Simulation summary

Within r2SCAN, BaSr$_5$O$_6$ (C2/m) (T/K = 300) is found to have a size of cubic forces relative to harmonic forces in per cent for classical thermal motion of 16 and a % of heat-carrying phonon scattering from 4ph processes of 8. CaSn2O3 (Pnma) (at 600 K) was studied in r2SCAN+rVV10, where its size of cubic forces relative to harmonic forces in per cent for classical thermal motion equals 28, its % of heat-carrying phonon scattering from 4ph processes equals 14 and its Wigner coherence term as a percentage of total κ$_L$ equals 9. Within r2SCAN+rVV10, ThP$_2$S$_6$ (P4$_2$/m) (T/K = 300) is found to have a size of cubic forces relative to harmonic forces in per cent for classical thermal motion of 15, a % of heat-carrying phonon scattering from 4ph processes of 18 and a Wigner coherence term as a percentage of total κ$_L$ of 5. Within r2SCAN, matlockite-type neodymium oxychloride (T/K = 300) is found to have a size of cubic forces relative to harmonic forces in per cent for classical thermal motion of 14, a % of heat-carrying phonon scattering from 4ph processes of 10 and a Wigner coherence term as a percentage of total κ$_L$ of 2. RbAuTe (Pmma) (at 300 K) was studied in r2SCAN+rVV10, where its size of cubic forces relative to harmonic forces in per cent for classical thermal motion equals 26, its % of heat-carrying phonon scattering from 4ph processes equals 16 and its Wigner coherence term as a percentage of total κ$_L$ equals 9. Al$_6$Ge$_5$ (R$\bar{3}$c) (T/K = 600) was studied in r2SCAN, where its size of cubic forces relative to harmonic forces in per cent for classical thermal motion equals 30, its % of heat-carrying phonon scattering from 4ph processes equals 17 and its Wigner coherence term as a percentage of total κ$_L$ equals 11. gadolinium chromium borate (GdCr$_3$(BO$_3$)$_4$) (R32) (T/K = 300) was studied in r2SCAN+U, where its size of cubic forces relative to harmonic forces in per cent for classical thermal motion equals 12, its % of heat-carrying phonon scattering from 4ph processes equals 13 and its Wigner coherence term as a percentage of total κ$_L$ equals 6. rubidium neodymium tetraphosphate (RbNdP$_4$O$_{12}$) (C2/c) (T/K = 600) was studied in r2SCAN, where its size of cubic forces relative to harmonic forces in per cent for classical thermal motion equals 18, its % of heat-carrying phonon scattering from 4ph processes equals 30 and its Wigner coherence term as a percentage of total κ$_L$ equals 54. Within r2SCAN+rVV10, ordered ZnTe$_{0.5}$Se$_{0.5}$ (I$\bar{4}$2d) (T/K = 300) is found to have a size of cubic forces relative to harmonic forces in per cent for classical thermal motion of 21, a % of heat-carrying phonon scattering from 4ph processes of 15 and a Wigner coherence term as a percentage of total κ$_L$ of 2. Co2AlO4 (Imma) (at 600 K) was studied in r2SCAN+U, where its size of cubic forces relative to harmonic forces in per cent for classical thermal motion equals 19, its % of heat-carrying phonon scattering from 4ph processes equals 5 and its Wigner coherence term as a percentage of total κ$_L$ equals 3. Within r2SCAN+rVV10, CuGaTeSe (R3m) (at 300 K) is found to have a size of cubic forces relative to harmonic forces in per cent for classical thermal motion of 23, a % of heat-carrying phonon scattering from 4ph processes of 13 and a Wigner coherence term as a percentage of total κ$_L$ of 1. Within r2SCAN, Hf2N2Se (P63/mmc) (at 600 K) is found to have a size of cubic forces relative to harmonic forces in per cent for classical thermal motion of 18, a % of heat-carrying phonon scattering from 4ph processes of 10 and a Wigner coherence term as a percentage of total κ$_L$ of 2. La$_6$UO$_{12}$ (R$\bar{3}$) (T/K = 600) was studied in r2SCAN, where its size of cubic forces relative to harmonic forces in per cent for classical thermal motion equals 19, its % of heat-carrying phonon scattering from 4ph processes equals 10 and its Wigner coherence term as a percentage of total κ$_L$ equals 24. Within r2SCAN, SrLa2ZrO6 (R3) (at 300 K) is found to have a size of cubic forces relative to harmonic forces in per cent for classical thermal motion of 15, a % of heat-carrying phonon scattering from 4ph processes of 4 and a Wigner coherence term as a percentage of total κ$_L$ of 7. InSiTe3 (C2/m) (at 300 K) was studied in r2SCAN+rVV10, where its size of cubic forces relative to harmonic forces in per cent for classical thermal motion equals 18, its % of heat-carrying phonon scattering from 4ph processes equals 6 and its Wigner coherence term as a percentage of total κ$_L$ equals 4. neodymium chromite (NdCrO$_3$) (Pnma) (T/K = 600) was studied in r2SCAN+U, where its size of cubic forces relative to harmonic forces in per cent for classical thermal motion equals 19, its % of heat-carrying phonon scattering from 4ph processes equals 8 and its Wigner coherence term as a percentage of total κ$_L$ equals 12. Within r2SCAN, β-magnesium sulfate (T/K = 300) is found to have a size of cubic forces relative to harmonic forces in per cent for classical thermal motion of 12, a % of heat-carrying phonon scattering from 4ph processes of 11 and a Wigner coherence term as a percentage of total κ$_L$ of 5. Within r2SCAN+rVV10, YH$_2$Br (P$\bar{3}$m1) (T/K = 600) is found to have a size of cubic forces relative to harmonic forces in per cent for classical thermal motion of 26, a % of heat-carrying phonon scattering from 4ph processes of 10 and a Wigner coherence term as a percentage of total κ$_L$ of 6. Bi$_3$CoO$_7$ (Ama2) (T/K = 300) was studied in r2SCAN+U, where its size of cubic forces relative to harmonic forces in per cent for classical thermal motion equals 15, its % of heat-carrying phonon scattering from 4ph processes equals 6 and its Wigner coherence term as a percentage of total κ$_L$ equals 21. Within r2SCAN+U, GdCrO3 (Pnma) (at 600 K) is found to have a size of cubic forces relative to harmonic forces in per cent for classical thermal motion of 19, a % of heat-carrying phonon scattering from 4ph processes of 11 and a Wigner coherence term as a percentage of total κ$_L$ of 11. La$_3$AgGeS$_7$ (P6$_3$) (T/K = 600) was studied in r2SCAN, where its size of cubic forces relative to harmonic forces in per cent for classical thermal motion equals 25, its % of heat-carrying phonon scattering from 4ph processes equals 13 and its Wigner coherence term as a percentage of total κ$_L$ equals 21. SrAgO$_2$ (C2/m) (T/K = 300) was studied in r2SCAN, where its size of cubic forces relative to harmonic forces in per cent for classical thermal motion equals 21, its % of heat-carrying phonon scattering from 4ph processes equals 8 and its Wigner coherence term as a percentage of total κ$_L$ equals 4. Ba2P2S6 (P21/c) (at 600 K) was studied in r2SCAN+rVV10, where its size of cubic forces relative to harmonic forces in per cent for classical thermal motion equals 23, its % of heat-carrying phonon scattering from 4ph processes equals 13 and its Wigner coherence term as a percentage of total κ$_L$ equals 20. Within r2SCAN+U, double perovskite NiMnSc$_2$O$_6$ (T/K = 600) is found to have a size of cubic forces relative to harmonic forces in per cent for classical thermal motion of 19, a % of heat-carrying phonon scattering from 4ph processes of 18 and a Wigner coherence term as a percentage of total κ$_L$ of 35.